Task: estimate the phonons at Γ and the response to a field (r²SCAN) result for BaZn₂N₂ in I4₁/amd (temperature: 600, bands: hse06, carriers: holes, doping: 19).
Answer: static dielectric constant used in AMSET 16.5 and effective PO phonon energy ħω_PO 28 meV

Q: What does phonons at Γ and the response to a field (r²SCAN) give for NaCu₇Ti₂Se₈ in F-43m (temperature: 300, bands: hse06, carriers: electrons, doping: 19)?
A: The static dielectric constant used in AMSET is 9.2 and the effective PO phonon energy ħω_PO is 20 meV.